Compound & Theory & Remark & Reaction enthalpy at 298 K [kJ mol⁻¹] \\
\hline
gas-phase reaction RhCl3 → RhCl2 + Cl & ωB97M(2)//PBE0-D3(BJ) & not checked against measurements; a ground state's spin is unsure & 212.4 \\